DFT results

crystal; case; theory; remark; nuclear quadrupole coupling constant C_Q of ¹⁷O [MHz]
amorphous Ga-Zn oxide (Ga:Zn = 1:5); O atom (bonded to 4 Zn at 1.91 to 2.10 Å), defect-free, quenched sample 1; HSE06 on r2SCAN geometries; "such values missed their lab check; a learned potential made the glass"; 2.87